DFT results

KZnGaCl4 (P21/m)
functional: r2SCAN+rVV10
closest Zn–Cl contact distance: 2.24 Å
closest Ga–Cl contact distance: 2.85 Å
closest K–Cl contact distance: 3.09 Å

Cu2NiTi3S8 (R-3m)
functional: r²SCAN
d ln μ/d ln V of the magnetic moment μ: 0.48
bulk modulus: 96.9 GPa

Ce2HfSe5 (Pnma)
functional: r²SCAN
average Bader volume of Ce: 20.4 Å3
average Bader volume of Hf: 13.5 Å3
average Bader volume of Se: 28.6 Å3

Rb2Y2SnS6 (C2/m)
functional: r2SCAN+rVV10
ΔH_f: -1.70 eV per atom

C16H12Br2N4O (Fdd2)
functional: HSE06
calculated min. direct gap: 3.90 eV
calculated E_gap with SO coupling: 3.78 eV

CrVO3 (P1)
functional: HSE06
maximum absolute site-projected moment within Cr spheres: 2.44 μ_B
maximum absolute site-projected moment within V spheres: 1.52 μ_B

RbInIBr (P4/mmm)
functional: r2SCAN+rVV10
convex hull distance ΔE_hull: 87 meV/atom
cohesive energy of the solid: 2.77 eV per atom
density ρ: 4.06 g/cm^3
formation energy with SOC: -1.156 eV per atom

MnTa2O6 (P42/mnm)
functional: r2SCAN+U
single-crystal elastic constant C11: 254 GPa
single-crystal elastic constant C12: 166 GPa
single-crystal elastic constant C13: 138 GPa
single-crystal elastic constant C33: 391 GPa
single-crystal elastic constant C44: 77.1 GPa
single-crystal elastic constant C66: 186 GPa

Tl2Ba2CuO6 (Cmce)
functional: r2SCAN+U
V_zz(Tl): -68.8 ×10²¹ V/m²
η_Q(Tl): 0.18
V_zz(Ba): 1.11 ×10²¹ V/m²
η_Q(Ba): 0.88
Ba quadrupolar coupling magnitude: 6.34 MHz
highest Ba NQR frequency: 3.56 MHz

Na2Ga2Te3S (C2)
functional: r2SCAN+rVV10 shifted to the HSE06 gap
long-wavelength refractive index: 2.47
ε_inf: 6.09
index of refraction n for 589 nm light: 2.70
optical anisotropy Δn in the long-wavelength limit: 0.143
Δn(589 nm): 0.168
direct optical absorption onset E_onset at 1 μm⁻¹: 2.76 eV

LuRh4B4 (I41/acd)
functional: r²SCAN
DOS(E_F): 0.52 per eV per atom

KMo3S3 (P63/m)
functional: r²SCAN
ħω_p (intraband, unscreened): 1.83 eV
minimum principal-axis bare plasma energy ħω_p,min: 0.03 eV
lowest-energy plasmon: 0.84 eV
interband transition threshold: 2.08 eV
width of the transparency window above the plasmon: 1.23 eV
solar absorptance of an opaque sample: 65 %

ordered PtGa0.75Al0.25 (R3)
functional: r²SCAN
DOS(E_F): 0.20 per eV per atom

K6Be8O11 (P-1)
functional: r2SCAN shifted to the HSE06 gap
refractive index at 589 nm in a direction 18° from the b axis: 1.60
n (λ = 589 nm, E at 44° to c): 1.61
n(589 nm) at 43° from the a axis: 1.62

YAu2Zn9 (I41/amd)
functional: r²SCAN
optical absorption per unit volume of a small spherical particle in water between 400 and 700 nm: 11 μm²/μm³
optical absorption per unit volume of a small spherical particle in water between 700 and 1350 nm: 3.6 μm²/μm³

ScRh6As4 (P-6m2)
functional: r²SCAN
Re(ε) at 633 nm: 11
imaginary part of the dielectric constant at a wavelength of 633 nm: 22

Hf3Ni2Zn (P4/mmm)
functional: r²SCAN
n(Hf 5d) per atom summed over filled states: 3.3
centre of gravity of the occupied Hf 5d states with respect to the Fermi energy: -2.50 eV
n(Ni 3d) per atom summed over filled states: 8.8
centre of gravity of the occupied Ni 3d states with respect to the Fermi energy: -2.40 eV
n(Zn 3d) per atom summed over filled states: 9.9
centre of gravity of the occupied Zn 3d states with respect to the Fermi energy: -7.46 eV

ScZrFeSi2 (C2/m)
functional: r²SCAN
mean atomic volume: 16.4 Å³/atom

murdochite-type Mg6MnO8
functional: r2SCAN+U
single-crystal elastic constant C11: 283 GPa
single-crystal elastic constant C12: 86.5 GPa
single-crystal elastic constant C44: 127 GPa

Ge3SbSe6 (P21/m)
functional: r2SCAN+rVV10
single-crystal elastic constant C11: 38.8 GPa
single-crystal elastic constant C12: 20.8 GPa
single-crystal elastic constant C13: 16.2 GPa
single-crystal elastic constant C22: 97.7 GPa
single-crystal elastic constant C23: 16.0 GPa
single-crystal elastic constant C33: 21.0 GPa

CuPt3O6 (Cmmm)
functional: r2SCAN+U
DOS(E_F): 0.16 per eV per atom

Ti5Ni4Zn (P4/mmm)
functional: r²SCAN
V_zz(Zn): -3.64 ×10²¹ V/m²
η_Q(Zn): 0.00
Zn quadrupolar coupling magnitude: 10.7 MHz
highest Zn NQR frequency: 3.22 MHz

C3H5NO (P21/c)
functional: HSE06
calculated min. direct gap: 5.29 eV
calculated E_gap with SO coupling: 5.24 eV

Mg2TiO4 (Pbam)
functional: r²SCAN
b-axis hole mass m_h,b: 0.58 m₀
m*_h,∥c: 1.9 m₀
m_h* along a: 2.1 m₀

SrRhTeO6 (P312)
functional: HSE06
maximum absolute site-projected moment within Rh spheres: 0.55 μ_B
maximum absolute site-projected moment within O spheres: 0.12 μ_B

C6H16N6NiS2 (P-1)
functional: r2SCAN+rVV10 shifted to the HSE06 gap
long-wavelength refractive index: 1.77
ε_inf: 3.14
index of refraction n for 589 nm light: 1.80
optical anisotropy Δn in the long-wavelength limit: 0.286
Δn(589 nm): 0.316
reciprocal dispersive power: 32

Cu2S (Pn-3m)
functional: r²SCAN
average Bader volume of Cu: 18.3 Å3
average Bader volume of S: 22.5 Å3

K2Sc2USe6 (C2/m)
functional: r2SCAN+rVV10 shifted to the HSE06 gap
calculated absorption onset relative to the band gap: 0.10 eV
direct optical absorption onset E_onset at 10 μm⁻¹: 3.52 eV
α_dir(589 nm): 0.00 per μm
theoretical maximum power conversion efficiency of a 0.5 μm thick solar cell from direct absorption: 9.4 %

Ca2PtGeSi2 (Fmmm)
functional: r²SCAN
absorptive part ε_2 of the interband dielectric function averaged from 800 to 2500 nm: 20

LiEuAs (Pnma)
functional: r²SCAN
average Bader volume of Li: 3.7 Å3
average Bader volume of Eu: 21.9 Å3
average Bader volume of As: 40.1 Å3

Y2MgRh2 (C2/c)
functional: r²SCAN
average Bader volume of Y: 16.9 Å3
average Bader volume of Mg: 7.9 Å3
average Bader volume of Rh: 31.8 Å3

Li3CrPu2S6 (C2/m)
functional: r²SCAN
convex hull distance ΔE_hull: 54 meV/atom
cohesive energy of the solid: 4.36 eV per atom
density ρ: 5.26 g/cm^3